Computed values

Crystal, Symmetry, Method, Remark, ΔH_mix relative to HfZrTi2O8 (I-4) and HfZrSi2O8 (I-4) [meV per atom]
TiZrHfSiO8, "I-4, No. 82", HSE06, doubtful: it includes the strain energy of another functional's geometry, -4.322